1. V_O near the interface of Al2O3 with cation-terminated In0.5Ga0.5As(001), 1.0 Å into the amorphous Al2O3 from interface 1, the upper cation-terminated (001) face of In0.5Ga0.5As against Al2O3, total charge 0, reaction: the O vacancy + H2 → 2 H on its cations: r²SCAN + harmonic transition-state theory (remark: one path at one site in one model; only H's modes are counted; no tunnelling; not checked against measurements) forward H/D kinetic isotope effect at 125 °C 2.4, forward H/D kinetic isotope effect at 400 °C 2.1, deuterium kinetic isotope effect (kH/kD) for the backward reaction at 125 °C 2.0, deuterium kinetic isotope effect (kH/kD) for the backward reaction at 400 °C 1.6
2. hydroxyl-covered monoclinic HfO2(-111) with OH densities of 2.3 nm⁻² (terminal) and 2.3 nm⁻² (bridging), surface O atom (bonded to Hf, and to Al of the adsorbate; 0.1 Å above the adsorbate-free surface's top heavy atom) beside the adsorbed product of the step O-H* + O-AlMe(OiPr)* → (O)2Al(OiPr)* + CH4 (earlier: AlMe2(OiPr) monomer binds at O-H and loses Me as CH4), adsorbed at a surface density of 0.76 × 10¹⁴ per cm²: PBEsol ΔSCF on r²SCAN+rVV10 geometries (remark: its lab check passed, but had no case like this; the product may have lower forms) O 1s BE (vs. E_vac of the adsorbate-free surface, one-point calibration to experiment) 534.70 eV, O 1s BE shift from the substrate signal -0.65 eV